Simulation summary

| Formula | Symmetry | System | Functional | Remark | Result |
|---|---|---|---|---|---|
| α-quartz SiO2 | P3221 | Pb on Si's site, net spin 1 μB at charge -1 and 0 μB at charge -2 | DFT-HSE06 | one vibration describes it poorly; such values missed their lab check | SHR in charge state -1, from the geometry of charge state -2 93; effective mode energy in charge state -1, one-dimensional -1/-2 configuration coordinate 17 meV; SHR in charge state -2, from the geometry of charge state -1 45; effective mode energy in charge state -2, one-dimensional -1/-2 configuration coordinate 34 meV; free-to-bound emission linewidth at 0 K (hole capture in charge state -2) 0.52 eV |
| monoclinic Ga₂O₃ | - | As replacing O (AsO), O site with 3 Ga ligands, mean bond length 1.91 Å, net spin moment 0 μB when the charge is +1 and 1 μB when it is 0, metastable geometry at charge +1 | DFT-r2SCAN | a lower electronic state was found; one charge is never the lowest (negative U); one vibration describes it poorly; from an extrapolated curve; such values missed their lab check | SHR in charge state 0, from the geometry of charge state +1 48 |
| monoclinic HfO₂ | P2₁/c | H–Sr defect pair (Hᵢ–Sr_Hf), spin-polarized, total moment 1 μB at charge state -2 and 0 μB at charge state -3 | DD-r2SCAN | one charge is never the lowest (negative U); the pair isn't bound at some charges; one vibration describes it poorly; such values missed their lab check | SHR in charge state -2, from the geometry of charge state -3 61; effective mode energy in charge state -2, one-dimensional -2/-3 configuration coordinate 25 meV; SHR in charge state -3, from the geometry of charge state -2 66; effective mode energy in charge state -3, one-dimensional -2/-3 configuration coordinate 32 meV; free-to-bound emission linewidth at 0 K (electron capture in charge state -2) 0.59 eV |
| beta-Si₃N₄ | P6₃/m | N on the Si site (NSi), spin-polarized, total moment 1 μB at charge state +2 and 0 μB at charge state +1 | HISS | a lower electronic state was found; one vibration describes it poorly; from an extrapolated curve; such values missed their lab check | SHR in charge state +2, from the geometry of charge state +1 48 |
| diamond cubic Si | Fd-3m | H–Au defect pair (Hᵢ–Au_Si), spin-polarized, total moment 2 μB at charge state 0 and 1 μB at charge state -1 | DFT-HSE06 | the spin is unsure; one vibration describes it poorly; such values missed their lab check | SHR in charge state 0, from the geometry of charge state -1 8.3; effective mode energy in charge state 0, one-dimensional 0/-1 configuration coordinate 23 meV; SHR in charge state -1, from the geometry of charge state 0 11; effective mode energy in charge state -1, one-dimensional 0/-1 configuration coordinate 16 meV; free-to-bound emission linewidth at 0 K (electron capture in charge state 0) 0.06 eV; free-to-bound emission linewidth at 0 K (hole capture in charge state -1) 0.07 eV |
| zinc-blende SiGe | F-43m | interstitial Ge, an ordered alloy, net spin 1 μB at charge +1 and 0 μB at charge 0, in a metastable form at charge +1 | HISS | one charge is never the lowest (negative U); the same atoms are lower as another defect; one vibration describes it poorly; such values missed their lab check | SHR in charge state +1, from the geometry of charge state 0 31; effective mode energy in charge state +1, one-dimensional +1/0 configuration coordinate 10 meV; SHR in charge state 0, from the geometry of charge state +1 25; effective mode energy in charge state 0, one-dimensional +1/0 configuration coordinate 16 meV; free-to-bound emission linewidth at 0 K (electron capture in charge state +1) 0.13 eV |